Computed values

1. RhSbSe in P2₁3, cubic, n-type carriers: HSE06 + spin-orbit coupling S (300 K, doping 1e+18 cm⁻³) -640 uV/K, S (300 K, doping 1e+19 cm⁻³) -442 uV/K, S (300 K, doping 1e+20 cm⁻³) -249 uV/K, S (300 K, doping 1e+21 cm⁻³) -96 uV/K
2. RbCaScBr₆ in P-31c, trigonal: r²SCAN+rVV10 (remark: has imaginary modes) largest imaginary phonon frequency -11 cm-1, highest phonon frequency ω_max 293 cm-1
3. RbAuF4 in I4/mcm, electrons: HSE06 + spin-orbit coupling S (300 K, doping 1e+18 cm⁻³) -717 uV/K, S (300 K, doping 1e+19 cm⁻³) -519 uV/K, S (300 K, doping 1e+20 cm⁻³) -322 uV/K, S (300 K, doping 1e+21 cm⁻³) -134 uV/K
4. Rh₂UO₆ in P4₂/mnm, tetragonal, at a temperature of 300 K: r2SCAN κ_lat 22 W m⁻¹ K⁻¹, phonon thermal conductivity of the isotopically pure crystal 22 W m⁻¹ K⁻¹, lattice thermal conductivity κ_L for 100 nm grains 12 W m⁻¹ K⁻¹, lattice contribution to the thermal diffusivity 8.3 mm²/s, C_V/V 2.64 MJ/(m³ K), heat-capacity-weighted phonon–phonon linewidth in per cent of frequency 0.70
5. paraelectric SbSI in Pnma: r²SCAN+rVV10 and r²SCAN ν of the strongest IR band 31 cm-1, I_IR of the strongest band 520 km/mol, infrared intensity sum 1283 km/mol, highest infrared-active longitudinal optical mode frequency 331 cm-1
6. Ag₂SnSe₃ in Imm2, orthorhombic, Sn 3d core electrons, reference: white tin, in space group 141: r2SCAN binding energy E_B (E_F = 0) 486.13 eV, core-level shift 1.23 eV, initial-state term of the binding energy shift ΔE_B 0.85 eV, core-hole screening contribution to the binding energy shift 0.38 eV
7. BaLu₂O₄ in Cmcm, orthorhombic, at a temperature of 600 K: r2SCAN median mean free path of heat carriers 12 nm, thermal-conductivity-weighted median phonon group velocity 2.4 km s⁻¹, median relaxation time of heat-carrying phonons 4.2 ps
8. MnGa₂TeSe₃ in P1, triclinic: r²SCAN+rVV10 highest phonon frequency ω_max 263 cm-1, maximum longitudinal phonon frequency at the Gamma point 263 cm-1, mean phonon frequency 151 cm-1, Debye temperature from the mean lattice vibrational frequency 289 K, maximum phonon gap 9 cm-1, zero-point energy correction 28.0 meV/atom